First-principles data

formula & system & functional & remark & initial-state O 1s binding-energy shift (relative to its element's mean in the defect-free film) [eV] & initial-state O 1s binding-energy shift (relative to the same atom without the defect) [eV] \\
\hline
amorphous In-Ga-Zn oxide (In:Ga:Zn = 2:3:1) & O atom (bonded to 1 In and 2 Ga; 3.19 Å from the defect) at an O vacancy (charge 0; the missing O was bonded to 1 In and 2 Ga; nearest metals Ga at 1.5 Å, In at 1.9 Å, Ga at 2.4 Å, Ga at 3.3 Å and Ga at 3.7 Å) & r²SCAN & not checked against measurements; a learned potential made the glass; with the core hole its sign may differ & -0.48 & -0.03 \\
non-crystalline Ga-Zn oxide of metal composition Ga:Zn = 5:1 & O atom (bonded to 2 Ga and 1 Zn; 2.69 Å from the defect) at an O vacancy with one H 2.2 Å away (charge -1; as H on metal; the missing O was bonded to 2 Ga and 1 Zn; the metals nearest to the vacant site are Ga at 1.4 Å, Ga at 1.6 Å, Zn at 2.4 Å, Ga at 2.7 Å and Zn at 3.1 Å) & r²SCAN & not checked against measurements; a learned potential made the glass; metals trap two of the electrons; without the cell's charged background, about 0.2 eV higher per unit of positive charge; with the core hole its sign may differ & -0.34 & -0.29 \\
amorphous 1:4:1 indium-gallium-zinc oxide & O atom (bonded to 3 Ga; 3.13 Å from the defect) at an O vacancy (charge 0; the missing O was bonded to 1 In and 2 Ga; nearest metals Ga at 1.8 Å, In at 1.8 Å, Ga at 2.6 Å, Ga at 3.3 Å and Ga at 3.3 Å) & r²SCAN & not checked against measurements; a learned potential made the glass; with the core hole its sign may differ & -0.34 & 0.02 \\
amorphous In-Ga-Zn oxide (In:Ga:Zn = 3:1:1) & O atom (neighbours Ga at 1.92 Å (which has 5 O), In at 2.10 Å (5 O), In at 2.15 Å (6 O); 2.5 Å from the defect) at an O vacancy holding one H (charge -1; as H on metal; the missing O was bonded to 2 In and 1 Ga; nearest metals In at 2.0 Å, Ga at 2.2 Å, In at 2.3 Å, In at 3.4 Å and Ga at 3.6 Å) & r²SCAN & not checked against measurements; a learned potential made the glass; metals trap two of the electrons, and in HSE06 such forms are almost never as stable as charge +1; without the cell's charged background, about 0.2 eV higher per unit of positive charge; with the core hole its sign may differ & 0.49 & 0.64 \\
non-crystalline In-Zn oxide of metal composition In:Zn = 1:3 & O atom (bonded to 2 In and 2 Zn; 3.85 Å from the defect) at interstitial H (charge +1; as a hydroxyl; nearest metals Zn at 2.2 Å, Zn at 2.5 Å, In at 2.7 Å, In at 2.8 Å and Zn at 2.8 Å) & r²SCAN & not checked against measurements; a learned potential made the glass; without the cell's charged background, about 0.2 eV higher per unit of positive charge; with the core hole its sign may differ & 0.38 & 0.23 \\
non-crystalline In-Ga oxide of metal composition In:Ga = 1:5 & O atom (bonded to 3 Ga; 3.13 Å from the defect) at an O vacancy with two H 4.2 and 7.2 Å away (charge +2; as one H on metal and a hydroxyl; the missing O was bonded to 3 Ga; the metals nearest to the vacant site are Ga at 1.9 Å, Ga at 2.2 Å, Ga at 2.3 Å, Ga at 3.0 Å and Ga at 3.0 Å) & r²SCAN & not checked against measurements; a learned potential made the glass; without the cell's charged background, about 0.2 eV higher per unit of positive charge; with the core hole its sign may differ & -0.35 & 0.21 \\
amorphous 3:2:1 indium-gallium-zinc oxide & O atom (bonded to 1 In, 1 Ga and 1 Zn; to 1 In, 1 Ga and 2 Zn without the defect; 2.78 Å from the defect) at an O vacancy holding one H (charge -1; as H on metal; the missing O was bonded to 1 In, 2 Ga and 1 Zn; nearest metals Ga at 1.8 Å, Ga at 2.2 Å, In at 2.5 Å, Ga at 3.0 Å and Zn at 3.2 Å) & r²SCAN & not checked against measurements; a learned potential made the glass; it may ionize in a larger cell; metals trap two of the electrons, and in HSE06 such forms are almost never as stable as charge +1; includes a lasting rearrangement of the glass; without the cell's charged background, about 0.2 eV higher per unit of positive charge; with the core hole its sign may differ & 0.35 & 0.06 \\
amorphous In$_2$O$_3$ & O atom (bonded to 4 In; 2.78 Å from the defect) at interstitial H (charge +1; as a hydroxyl; nearest metals In at 2.4 Å, In at 2.7 Å, In at 2.7 Å, In at 2.8 Å and In at 2.8 Å) & r²SCAN & not checked against measurements; a learned potential made the glass; without the cell's charged background, about 0.2 eV higher per unit of positive charge; with the core hole its sign may differ & -0.25 & -0.06 \\
amorphous In-Ga-Zn oxide (In:Ga:Zn = 1:1:2) & O atom (bonded to 2 Ga and 1 Zn; 3.52 Å from the defect) at an O vacancy with one H 4.8 Å away (charge -1; as H on metal; the missing O was bonded to 1 In and 2 Zn; the metals nearest to the vacant site are In at 1.4 Å, Zn at 2.0 Å, Zn at 2.5 Å, Zn at 3.1 Å and Zn at 3.3 Å) & r²SCAN & not checked against measurements; a learned potential made the glass; metals trap two of the electrons, and in HSE06 such forms are almost never as stable as charge +1; without the cell's charged background, about 0.2 eV higher per unit of positive charge; with the core hole its sign may differ & 0.56 & 0.00 \\
non-crystalline In-Zn oxide of metal composition In:Zn = 5:1 & O atom (bonded to 4 In; 3.99 Å from the defect) at an O vacancy with one H 4.1 Å away (charge +1; as H on metal; the missing O was bonded to 4 In; the metals nearest to the vacant site are In at 2.2 Å, In at 2.3 Å, In at 2.5 Å, In at 2.7 Å and Zn at 2.9 Å) & r²SCAN & not checked against measurements; a learned potential made the glass; without the cell's charged background, about 0.2 eV higher per unit of positive charge; with the core hole its sign may differ & 0.42 & 0.14 \\
amorphous Ga-Zn oxide (Ga:Zn = 2:1) & O atom (bonded to 2 Ga and 1 Zn; 3.07 Å from the defect) (the higher in shift of 2 such) at an O vacancy (charge +2; the missing O was bonded to 2 Ga and 1 Zn; nearest metals Ga at 2.3 Å, Zn at 2.3 Å, Ga at 2.4 Å, Ga at 3.1 Å and Ga at 3.4 Å) & r²SCAN & not checked against measurements; a learned potential made the glass; without the cell's charged background, about 0.2 eV higher per unit of positive charge; with the core hole its sign may differ & 0.58 & 0.33 \\
amorphous InGaZnO4 of low density (5.24 g/cm³) & O atom (bonded to 3 In; 3.69 Å from the defect) at interstitial H (charge +1; as a hydroxyl; nearest metals Zn at 2.5 Å, In at 2.7 Å, Zn at 3.0 Å, Zn at 3.1 Å and Ga at 3.4 Å) & r²SCAN & not checked against measurements; a learned potential made the glass; includes a lasting rearrangement of the glass; without the cell's charged background, about 0.2 eV higher per unit of positive charge; with the core hole its sign may differ & -0.07 & 0.00 \\
amorphous In-Zn oxide (In:Zn = 1:2) & O atom (bonded to 2 In and 2 Zn; 2.77 Å from the defect) at an O vacancy with two H 4.3 Å away (charge 0; as two H on metals; the missing O was bonded to 4 In; the metals nearest to the vacant site are In at 2.2 Å, In at 2.7 Å, In at 2.7 Å, In at 2.9 Å and Zn at 3.0 Å) & r²SCAN & not checked against measurements; a learned potential made the glass; includes a lasting rearrangement of the glass; with the core hole its sign may differ & 0.16 & 0.05 \\
non-crystalline In-Ga oxide of metal composition In:Ga = 1:2 & O atom (bonded to 2 In and 2 Ga; 2.54 Å from the defect) at interstitial H (charge +1; as a hydroxyl; nearest metals Ga at 2.3 Å, In at 2.7 Å, Ga at 3.1 Å, In at 3.3 Å and Ga at 3.3 Å) & r²SCAN & not checked against measurements; a learned potential made the glass; without the cell's charged background, about 0.2 eV higher per unit of positive charge; with the core hole its sign may differ & 0.22 & 0.04 \\
amorphous In-Ga-Zn oxide (In:Ga:Zn = 10:1:1) & O atom (bonded to 3 In and 1 Ga; 3.01 Å from the defect) at interstitial H (charge -1; as a hydroxyl; nearest metals Ga at 2.4 Å, In at 2.6 Å, In at 2.7 Å, In at 2.7 Å and In at 3.2 Å) & r²SCAN & not checked against measurements; a learned potential made the glass; metals trap two of the electrons, and in HSE06 such forms are almost never as stable as charge +1; includes a lasting rearrangement of the glass; without the cell's charged background, about 0.2 eV higher per unit of positive charge; with the core hole its sign may differ & 0.37 & 0.24 \\
non-crystalline In-Zn oxide of metal composition In:Zn = 2:1 & O atom (of a hydroxyl; neighbours Zn at 2.06 Å (which has 4 O), In at 2.19 Å (6 O); H at 0.995 Å; 1.0 Å from the defect) at interstitial H (charge -1; as a hydroxyl; nearest metals Zn at 2.4 Å, In at 2.8 Å, In at 2.9 Å, In at 3.0 Å and In at 3.1 Å) & r²SCAN & not checked against measurements; a learned potential made the glass; metals trap two of the electrons, and in HSE06 such forms are almost never as stable as charge +1; without the cell's charged background, about 0.2 eV higher per unit of positive charge; with the core hole its sign may differ & 0.54 & 0.95 \\